Calculated properties

Formula  Symmetry  System  Method  Remark  Result
MgRh₈Y₃  Cm  neutral V_Rh defect (site 1 of 4), 36 atoms per supercell  hybrid DFT (HSE06)  -  electronic DOS in a window of about ±0.4 eV centered on the Fermi energy 0.550 states/eV per atom
CaCuO2  P4/mmm  Nb substituting for Ca, 1 in 8  hybrid DFT (HSE06)  doubtful: this method may have relaxed the cell to another structure than the given one  electronic DOS in a window of about ±0.4 eV centered on the Fermi energy 0.110 states/eV per atom
Co₃Fe₄Ni₂Pt  P4mm  -  MACE-MPA-0 (machine-learned potential)  -  E_f -0.02 eV per atom
ordered In₀.₈Al₀.₂P₀.₈Sb₀.₂  Cm  neutral V_In defect (site 2 of 4), relative to the pure elements, supercell of 30 atoms  DFT (PBEsol)  doubtful  E_form 3.65 eV
Ba₂Se₄V  P2₁/m  -  DFT (r2SCAN)  -  nearest-neighbor distance averaged over Se atoms 2.333 Å
Ga₂Ge₄La₃ (110)  C2/m  12.0 Å slab  hybrid DFT (HSE06)  doubtful: it includes the strain energy of another functional's geometry  surface energy 0.73 J/m²
ordered In₀.₅Ga₀.₁₂₅Al₀.₃₇₅P  Cm  -  DFT (r2SCAN)  -  a-axis lattice constant 13.91 Å; b-axis length 8.048 Å; lattice constant c 6.961 Å
CsPdRbS₂  Imm2  neutral V_Pd defect, 35 atoms per supercell  DD-r2SCANH  -  calculated energy of the lowest unoccupied state relative to the highest occupied state 1.883 eV; M_tot per cell 2 μB; highest spin moment of any atom 0.344 μB
YB  Cmcm  neutral Y vacancy, 36-atom cell  DFT (r2SCAN)  -  electronic DOS in a window of about ±0.4 eV centered on the Fermi energy 0.608 states/eV per atom
rock-salt lead telluride  Fm-3m  Mo_Pb defect, site fraction 1/16  DFT (r2SCAN)  -  a-axis lattice constant 6.495 Å; ⟨d⟩ from the doped site to its 6 NNs 2.995 Å; relative variation of the volume per atom -1.870 %
AlIrPdZr  F-43m  neutral Zr_Pd defect, relative to the pure elements, supercell of 32 atoms  DFT (r2SCAN)  -  E_form 1.27 eV
Mo₃NbS₄Se₄  Cm  -  r2SCAN+D3(BJ)  -  E_f -0.96 eV per atom
IrO₆PdSr₂  P-1  neutral V_Sr defect, 30 atoms per supercell  DFT (r2SCAN)  -  mean outward relaxation of the nearest neighbours around the defect 0.126 Å; largest displacement magnitude among host-lattice atoms 0.220 Å
hexagonal vanadium disilicide (11-20)  -  9.8 Å slab  r2SCAN+D3(BJ)  -  surface energy 2.84 J/m²
CrO₄ScZn  Imma  neutral V_Sc defect, relative to the pure elements, supercell of 28 atoms  optB88-vdW  doubtful: it includes the strain energy of another functional's geometry  E_form 8.68 eV
C40 tantalum digermanide (0001)  P6₄22  9.0 Å slab  DFT (r2SCAN)  -  work function φ 4.45 eV